Simulation summary

- Si dangling bond (three O back bonds) near the SiO2/Si(001) interface (model 4), 3.3 Å into the amorphous SiO2 from interface 1, total charge 0, reaction: Si• + H2O → Si-OH + H: RPBE (remark: one path at one site in one model; the bonds that change differ from those named; only one step of a longer route, starting from an intermediate; not checked against measurements) final-state energy, E_FS, with the bare neutral dangling bond and H2O in the gas phase as the energy zero 0.18 eV
- a Ge dangling bond (backed by two Si and one Ge) near the interface of SiO2 on relaxed Si0.75Ge0.25(001), 1.4 Å into the Si0.75Ge0.25 from interface 1, total charge 0, reaction: Ge• + H2O → Ge-OH + H: HISS (remark: one path at one site in one model; the bonds that change differ from those named; the released atom ends up bonded, not free; the products have a lower arrangement; not checked against measurements) final-state energy, E_FS, with the bare neutral dangling bond and H2O in the gas phase as the energy zero 1.03 eV